[DFT (PBEsol)] Sc2SiTe (R-3m): lowest optical phonon frequency at Γ (imaginary shown as negative) = 145.5 cm-1